HSE06 ΔSCF gives an O atom (bonded to 2 Si at 1.62 to 1.65 Å with an angle of 140°; 3.3 Å from the defect's centre; 1.0 Å into the amorphous SiO2 from the Si/SiO2 interface at the channel's lower face) at a Si dangling bond (backed by three Si) (charge 0; spin moment 1 μB; 0.7 Å into the Si from the Si/SiO2 interface at the channel's lower face) in a stack of Al-incorporated HfO2/SiO2 on Si(001) (remark: atoms' shifts narrowly missed their lab check; one small model of the interface; the mean of any spin-split line) an O 1s XPS chemical shift from the mean line inside the amorphous SiO2 on the top face of the channel in the defect-free stack of -0.63 eV.
rev-vdW-DF2 predicts that 3-hexyne adsorbed on bare Cu(111) (coverage 0.67 per nm², intact) has a d_min(C_ads-Cu_surf) of 2.08 Å.
r²SCAN+rVV10 predicts that monoclinic Hf0.25Zr0.75O2, space group P21/c, doped with calcium (3.12% of cation sites) and containing 1.56% compensating oxygen vacancies (stress-free, one quasi-random Zr24Hf7CaO63 cell) has a mean Ca charge state from Bader partitioning, positive for electron loss of 1.57 e, a mean Zr charge state from Bader partitioning, positive for electron loss of 2.68 e, a mean Hf charge state from Bader partitioning, positive for electron loss of 2.72 e and a mean O charge state from Bader partitioning, positive for electron loss of -1.35 e.
PBE0-D3(BJ)//ωB97X-D3(BJ) predicts that the gas-phase ion-pair formation e⁻ + BCl2(acac) → BCl(acac)⁺ + Cl⁻ + e⁻ (acac: acetylacetonato) (remark: not checked against measurements) has a thermodynamic threshold energy at 0 K of 5.95 eV.
RPBE//rev-vdW-DF2 predicts that the CHCHCHCHCH adsorbate on Ru(0001) (remark: the same calculation in rev-vdW-DF2 missed its lab check) has an E_f (vs. CH4(g), H2(g)) of 5.54 eV.
HSE06 predicts that interstitial H in FeSi-type RuSi [P213] (with the pure elements as reservoirs) (remark: an unsure finite-size correction; not checked against measurements) has an energy of defect formation with the Fermi level at the gap centre of 0.79 eV, a lowest-formation-energy charge state at midgap of 1 e, a formation energy E_f of the defect with charge +1 for a Fermi level at the top of the valence band of 0.41 eV and a formation energy E_f of the defect with charge 0 for a Fermi level at the top of the valence band of 0.95 eV.
r²SCAN+rVV10 gives Pca2₁ Hf0.5Zr0.5O2 with Ge on 6.25% and Ti on 6.25% of the cation sites (stress-free, one quasi-random Hf14Zr14Ge2Ti2O64 cell) a ⟨ε^S⟩, static relative permittivity of 27.9, a static dielectric constant along the long a axis at fixed strain of 20.8, a clamped static relative permittivity along b of 31.2 and a κ along the polar axis c (static, fixed strain) of 31.8.
r²SCAN+rVV10 predicts that the etch step (*O)2(*SiCl)SiCl + HCl(g) → (*O)(*SiCl)SiCl2 + *OH (HCl breaking the Si-O back bond; O inserted in two of its back bonds) on (2×1) Si(100) with one chlorine atom chemisorbed on each atom of the surface dimers (1.18 nm² cell) (remark: this method missed its lab check on barriers) has an activation barrier relative to the adsorbed reactants of 1.49 eV, a transition-state energy minus the sum of the isolated reactant energies of 1.32 eV, a reverse barrier of 1.08 eV and an overall activation barrier ΔE‡ (largest uphill difference between any state and a subsequent one) of 1.49 eV.
harmonic transition-state theory on optB88-vdW//rev-vdW-DF2 predicts that the reaction Ti(CH3)Cp2* → Ti(CH3)(Cp)* + (Cp)* on Si-terminated C54-TiSi2(111) (remark: the same calculation in rev-vdW-DF2 missed its lab check on barriers; a much lower path may exist; DFT didn't follow the whole path) has a log10 of the forward rate constant in s⁻¹ at 200 °C of -1.8, a log10 of the forward rate constant in s⁻¹ at 300 °C of 0.8 and a log10 of the forward rate constant in s⁻¹ at 400 °C of 2.6.
HSE06 (partly with r²SCAN force constants) + T-matrix and Boltzmann transport gives the point defect Ti_Si in 4H-SiC (4H polytype, quasi-cubic (k) Si site, neutral, 1e20 defects/cm³) (remark: the same calculation in r2SCAN missed its lab check; from a small supercell, whose images affect the defect strongly) an average inverse relaxation time for phonon-defect scattering at 2 THz (force-constant change ΔK only) of 0.17 ns⁻¹, an average inverse relaxation time for phonon-defect scattering at 3 THz (force-constant change ΔK only) of 0.85 ns⁻¹, an average inverse relaxation time for phonon-defect scattering at 4 THz (force-constant change ΔK only) of 2.9 ns⁻¹, an average inverse relaxation time for phonon-defect scattering at 6 THz (force-constant change ΔK only) of 24 ns⁻¹, an average inverse relaxation time for phonon-defect scattering at 8 THz (force-constant change ΔK only) of 100 ns⁻¹ and an average inverse relaxation time for phonon-defect scattering at 12 THz (force-constant change ΔK only) of 29 ns⁻¹.
r²SCAN+rVV10 predicts that SiMe2(NMe2)2 adsorbed on α-cristobalite SiO2(101) with 2.4 OSiMe3 and 2.4 OH per nm² (coverage 0.61 per nm², intact) (remark: not checked against measurements; one of several forms of this termination) has a ΔE_ads (negative means binding) of -0.65 eV.
r²SCAN+rVV10//rev-vdW-DF2 gives BH3* dissociation to BH2* + H* on Br/Mo(110) with 6.2 Br atoms/nm² (1.12 nm² cell) (remark: the same calculation in rev-vdW-DF2 missed its lab check on clean surfaces' barriers) an Ea from the adsorbed reactant of 0.08 eV, a reverse activation barrier from the separately adsorbed products of 0.46 eV and a ΔEa,app (covered − clean), with gas-phase reference states of 0.43 eV.
r²SCAN predicts that a Zn atom (bonded to 4 O; 3.83 Å from the defect) at an O vacancy holding one H (charge -1; as H on metal; the missing O was bonded to 1 Ga and 2 Zn; nearest metals Zn at 1.6 Å, Ga at 1.7 Å, Zn at 2.1 Å, Zn at 2.8 Å and Zn at 3.7 Å) in amorphous InGaZnO4 of low density (5.24 g/cm³) (remark: not checked against measurements; a learned potential made the glass; it may ionize in a larger cell; metals trap two of the electrons, and in HSE06 such forms are almost never as stable as charge +1; without the cell's charged background, about 0.2 eV higher per unit of positive charge; with the core hole its sign may differ) has an initial-state Zn 1s binding energy relative to the average for zinc in the defect-free film of -0.40 eV and an initial-state chemical shift of the Zn 1s XPS binding energy from the same atom's defect-free value of -0.40 eV.
r²SCAN+rVV10 predicts that NO/Ta(110), clean surface (coverage 0.81 per nm², intact) (remark: at best metastable, as a reacted form is lower in r2SCAN+rVV10) has a Bader charge on the adsorbate (net, positive for electron loss) of -1.69 e, a ΔΦ of -0.09 eV and a magnitude of the net Hirshfeld spin moment on the adsorbate of 0.00 μ_B.
transition-state theory on HSE06-D3(BJ)//r²SCAN+rVV10 predicts that the reaction N-H* + MoOF4 → N-MoOF3* + HF on β-Si3N4(0001) with 6.0 OH and 6.0 NH per nm² (1.50 nm² cell, gas at 10 Pa) (remark: r2SCAN+rVV10 missed its lab check on sticking probabilities; a lower path may exist; includes a surface proton's move; other bonds change too; the slab has a lower form; with estimated vibrations) has a log₁₀ of the net reaction rate per surface site (s⁻¹) at 150 °C, side reactions ignored of -16.4, a log₁₀ of the net reaction rate per surface site (s⁻¹) at 250 °C, side reactions ignored of -13.2, a log₁₀ of the net reaction rate per surface site (s⁻¹) at 350 °C, side reactions ignored of -11.0 and a log₁₀ of the net reaction rate per surface site (s⁻¹) at 450 °C, side reactions ignored of -9.5.
PBEsol ΔSCF on r²SCAN+rVV10 geometries gives a C atom (bonded to 3 H and Al) of intact adsorbed AlMe2(OiPr) on bare RuAl(110) (coverage 1.00 per nm²) (remark: not checked against measurements; at best metastable, as a reacted form is lower) a C 1s CLS (reference: C bonded to 3 H and Al in gas-phase Al(CH3)2(OiPr), work function φ of the adsorbate-free surface added) of -1.30 eV.
G₀W₀@r²SCAN + r²SCAN relaxation energies gives the point defect Mo_Y in Al3YN4 [Cm] (an ordered alloy) (remark: less sure for a partly filled d or f shell; an unsure finite-size correction; the host's gap may be too narrow; not converged with the cell's size; not checked against measurements) a (3+/2+) level relative to the valence band maximum of 1.09 eV.
r²SCAN predicts that V_Si near the fully strained Si0.75Ge0.25/Si(001) heterointerface (3.4 Å into the Si from interface 1, at a site bonded to 4 Si) (remark: one site in one model; a nearby site is lower; a lower state of another sort isn't counted; the same calculation in HSE06 missed its lab check) has an effective correlation energy U_eff at charge state +1 of 0.10 eV, an effective correlation energy U_eff at charge state 0 of 0.43 eV and an effective correlation energy U_eff at charge state -1 of 0.13 eV.
r²SCAN predicts that an In atom (bonded to 6 O; 3.50 Å from the defect) at interstitial H (charge -1; as H on metal; nearest metals Ga at 1.8 Å, In at 1.9 Å, Ga at 2.8 Å, In at 3.1 Å and In at 3.3 Å) in amorphous In-Ga-Zn-O (In:Ga:Zn = 2:2:1) (remark: not checked against measurements; a learned potential made the glass; usually not the lowest form at this charge; without the cell's charged background, about 0.2 eV higher per unit of positive charge; with the core hole its sign may differ) has an initial-state In 1s binding energy relative to the average for indium in the defect-free film of -0.28 eV and an initial-state chemical shift of the In 1s XPS binding energy from the same atom's defect-free value of -0.15 eV.
LDA on r²SCAN+rVV10 geometries gives a free-standing (100) film of 6 cation layers cut from cubic (Fm-3m) ZrO2 (bare, held to its symmetry) (remark: not checked against measurements; keeps its phase only while its symmetry is held) a surface energy (mean of both faces) of 2.50 J m-2, an energy above the bulk monoclinic (P21/c) polymorph of 766.4 meV per cation and a size of the vacuum-level shift from one face to the other of 0.00 eV.
rev-vdW-DF2//r²SCAN+rVV10 gives a neutral S atom on C's site in 4H-SiC(0001) covered with H (0.98 nm² cell) (remark: r2SCAN+rVV10 missed its lab check) an E(layer 2) − E(layer 6) of -0.58 eV and an E_seg, 6th → 4th layer (negative if favorable) of -0.12 eV.
r²SCAN predicts that interstitial H near the interface of Si0.5Ge0.5 strained to Si(001) (8.1 Å into the Si0.5Ge0.5 from interface 1, bonded to 1 Ge + 1 Si at charge +1, bonded to 1 Si at charge -1) (remark: one site in one model; a metastable level in HSE06; the same calculation in HSE06 missed its lab check) has a +1/0 trap level above the Si0.5Ge0.5 valence band edge of 0.30 eV.
PBEsol on r²SCAN geometries predicts that the point defect W_Ti in Al3Ti [I4/mmm] (remark: not checked against measurements) has a solution energy of W relative to bulk W and bulk Ti of 0.73 eV.
r²SCAN gives one H atom captured by the Zr monovacancy in ZrB2 [P6/mmm] (remark: not checked against measurements) a common logarithm of the vacancy content per matrix atom that puts half of the H in H–vacancy complexes at 100 °C of -17.3, a common logarithm of the vacancy content per matrix atom that puts half of the H in H–vacancy complexes at 400 °C of -10.1 and a common logarithm of the vacancy content per matrix atom that puts half of the H in H–vacancy complexes at 800 °C of -6.7.
r²SCAN on r²SCAN+rVV10 geometries predicts that a C atom (bonded to 3 H and Al, and to Al of the surface) of intact adsorbed AlMe3 on clean (110) surface of NiAl (coverage 1.08 per nm²) has a Q_Bader of C (ground state) of -0.92 e, a Bader charge on C in the core-hole state, including the charge of the hole of -1.46 e and a core-hole-induced increase in the adsorbate's Bader electron count (overestimates CT) of 0.44.
CCSD(T)//ωB97X-D3(BJ) gives the gas-phase dissociative electron attachment e⁻ + SiMe(OSiH3) → SiMe + SiH3O⁻ (remark: not checked against measurements) a thermodynamic threshold energy at 0 K of 2.19 eV.
r²SCAN+rVV10 gives O atom adsorbed on the surface of a freestanding 1T-HfSe2 monolayer a q at EF = E_VBM + Eg/2 of 0.00 e.
RPBE-D3//r²SCAN+rVV10 gives H2O adsorbed on Ge(100)-(2×1), with one SH and one H on each dimer, and every SH on the same side of the row (coverage 0.78 per nm², intact) (remark: not checked against measurements) a ΔE_ads (negative means binding) of -0.36 eV.
r²SCAN gives a Ga atom (bonded to 4 O; 3.00 Å from the defect) at interstitial H (charge -1; as a hydroxyl; nearest metals In at 2.6 Å, Ga at 2.8 Å, Ga at 2.8 Å, In at 2.9 Å and Ga at 3.0 Å) in amorphous In-Ga mixed oxide with a molar In-to-Ga ratio of 3:1 (remark: such values missed their lab check; a learned potential made the glass; it may ionize in a larger cell; metals trap two of the electrons, and in HSE06 such forms are almost never as stable as charge +1) a ⁷¹Ga quadrupole coupling constant (C_Q) of 22.6 MHz and a quadrupole asymmetry parameter η of 0.36.
rev-vdW-DF2 predicts that the reaction SiH3CH3* → SiH2CH3* + H* on Ni-terminated δ-Ni2Si(100) (axes b < a < c) (remark: not checked against measurements) has a ΔE_rxn (species adsorbed separately) of -0.46 eV.
r²SCAN+rVV10 predicts that the reaction SiHCl3(g) → SiHCl2* + Cl* (dissociative adsorption; SiHCl2 goes to the Ge atom and Cl to the Si atom) at two bonded surface atoms (bare Si and bare Ge) on Si(110) surface with all other surface sites capped by H (1.25 nm² cell) has a ZPE correction to the activation barrier, relative to the adsorbed state of 0.00 eV, a zero-point vibrational energy (ZPVE) correction to the TS energy, relative to the separated reactants of 0.01 eV, a ZPE correction to the adsorption energy of the unreacted adsorbed state of 0.01 eV and a zero-point vibrational energy (ZPVE) correction to the reaction energy of the product relative to the separated reactants of 0.04 eV.
r²SCAN gives the point defect Al_In in bixbyite In2O3 (S6-symmetric In site, charge +2) an Al off-centering distance d_off of 0.24 Å.